Calculated properties

rev-vdW-DF2 gives the band of the bend of SiH bonded to Cl and two Si (the higher in wavenumber of 2 such; one mode per cell) at the reacting site before the step Cl* + H* → HCl(g) (with one atom from each of two neighbouring top atoms that aren't dimerised (SiH-Cl and SiH-H); each site atom also has an outer H) on otherwise H-covered Si(001)-2×1 (2.4 nm² cell) a harmonic frequency of 736 cm^-1.